First-principles data

We ran DFT-PBEsol on Pt2NiAgCo8 (space group P2/m) (-2% uniaxial strain along [010]) and found that its longest distance from Ag to its first shell of neighbours is 2.747 Å and its mean transverse strain is 0.867 %. We ran DFT-PBEsol on monoclinic intermetallic Au₈AgSn₂ (space group C2/m, monoclinic) (uniaxial strain ε = -1.5% along [100]) and found that its longest distance from Ag to its first shell of neighbours is 2.929 Å and its mean transverse strain is 0.605 %. We ran hybrid DFT (HSE06) on orthorhombic Ag₂GeS₃ (space group Cmc2₁, orthorhombic) and found that its longest distance from Ag to its first shell of neighbours is 2.625 Å. We ran DFT (r2SCAN) on Ag2Te2O7 (space group Imma) (+1.5% biaxial strain in the (001) plane) and found that its longest distance from Ag to its first shell of neighbours is 2.763 Å and its strain normal to the (001) plane is -1.548 %. We ran DFT (r2SCAN) on monoclinic BaAg₂GeSe₃S (space group Cm, monoclinic) (biaxially strained by +0.75% in the (010) plane) and found that its longest distance from Ag to its first shell of neighbours is 2.734 Å and its strain normal to the (010) plane is -0.602 %. When YIrAgAl5 (space group C2/m) (-2% uniaxial strain along [010]) is calculated with DFT (r2SCAN), the longest distance from Ag to its first shell of neighbours is 2.754 Å and the mean transverse strain is 0.635 %. We ran DFT (r2SCAN) on triclinic intermetallic Ni₁₂AlAgCu₂ (space group P1̄, triclinic) (biaxially strained by -1.5% in the (010) plane) and found that its longest distance from Ag to its first shell of neighbours is 2.582 Å and its strain normal to the (010) plane is 1.662 %. We ran DFT (r2SCAN) on Au2CuAgIn4Te8 (space group Amm2) (+3% biaxial strain in the (001) plane) and found that its longest distance from Ag to its first shell of neighbours is 2.774 Å and its strain normal to the (001) plane is -4.098 %. When orthorhombic intermetallic Pd₅Ag₂Cu₂Sn₃ (space group Imm2, orthorhombic) (uniaxial strain ε = +1.2% along [001]) is calculated with DFT (r2SCAN), the longest distance from Ag to its first shell of neighbours is 3.194 Å and the mean transverse strain is -0.480 %. We ran DFT (r2SCAN) on Ni3AgSb2Bi (space group Cm) (-1.5% uniaxial strain along [001]) and found that its longest distance from Ag to its first shell of neighbours is 3.322 Å and its mean transverse strain is 0.576 %. We ran DFT (r2SCAN) on monoclinic Ag₂ZnSiSe₂Te₂ (space group C2, monoclinic) (uniaxial strain ε = -2% along [100]) and found that its longest distance from Ag to its first shell of neighbours is 2.759 Å and its mean transverse strain is 0.782 %. We ran DFT (r2SCAN) on orthorhombic silver palladium oxide Ag₂PdO₂ (space group Immm, orthorhombic) (biaxially strained by +2% in the (010) plane) and found that its longest distance from Ag to its first shell of neighbours is 2.246 Å and its strain normal to the (010) plane is -1.491 %. We ran r2SCAN+D3(BJ) on triclinic C₆H₁₄AgN₄O₁₂ (space group P1̄, triclinic) and found that its longest distance from Ag to its first shell of neighbours is 2.179 Å. When monoclinic intermetallic MnAg₂ (space group C2/m, monoclinic) (biaxially strained by +1% in the (010) plane) is calculated with DFT-PBEsol, the longest distance from Ag to its first shell of neighbours is 2.937 Å and the strain normal to the (010) plane is -1.531 %. We ran DFT (r2SCAN) on Ag9Cu (space group C2/m) (-1% uniaxial strain along [001]) and found that its longest distance from Ag to its first shell of neighbours is 2.977 Å and its mean transverse strain is 0.361 %. We ran DFT (r2SCAN) on monoclinic intermetallic Au₈Ag₃ (space group C2/m, monoclinic) (biaxially strained by -1.5% in the (001) plane) and found that its longest distance from Ag to its first shell of neighbours is 2.983 Å and its strain normal to the (001) plane is 2.361 %. When monoclinic C₁₂H₈AgN₅O₃ (space group C2, monoclinic) (at 6 gigapascals) is calculated with HSE06+D3, the longest distance from Ag to its first shell of neighbours is 2.205 Å and the change in volume is -20.56 %. When orthorhombic intermetallic AgRu₂Al₃In (space group Amm2, orthorhombic) (biaxially strained by +1.2% in the (001) plane) is calculated with DFT (r2SCAN), the longest distance from Ag to its first shell of neighbours is 3.315 Å and the strain normal to the (001) plane is -1.367 %. When LiAgAl2Sn2Se8 (space group Imm2) (+0.5% uniaxial strain along [001]) is calculated with DFT (r2SCAN), the longest distance from Ag to its first shell of neighbours is 2.614 Å and the mean transverse strain is -0.191 %. We ran DFT (r2SCAN) on orthorhombic CuAgC₄N₆ (space group Amm2, orthorhombic) (biaxially strained by +2% in the (001) plane) and found that its longest distance from Ag to its first shell of neighbours is 2.032 Å. When CuAgGeS3 (space group Cm) (-1.5% biaxial strain in the (001) plane) is calculated with DFT-PBEsol, the longest distance from Ag to its first shell of neighbours is 2.499 Å and the strain normal to the (001) plane is 1.780 %. When orthorhombic intermetallic Ni₂AgCu₆Sn₃ (space group Imm2, orthorhombic) (at 5 gigapascals) is calculated with DFT (r2SCAN), the longest distance from Ag to its first shell of neighbours is 2.763 Å and the change in volume is -3.386 %. When CsAgS3 (space group C2/c) (+1% biaxial strain in the (001) plane) is calculated with hybrid DFT (HSE06), the longest distance from Ag to its first shell of neighbours is 2.369 Å and the strain normal to the (001) plane is -0.844 %.